Simulation summary

[DFT-PBEsol] TiPdGe in P-62m, uniaxial strain ∥ [1-100]: +2%: near-Fermi-level density of states (DOS, window half-width ≈ 0.2 eV) = 0.491 states/eV per atom, E(ε) − E(0) = 2.733 meV/atom, tension-positive uniaxial stress = 2.944 GPa
[DFT-r2SCAN] NbRuCoAl9 in R3 (remark: doubtful: it includes the strain energy of another functional's geometry): formation energy per atom = -0.29 eV per atom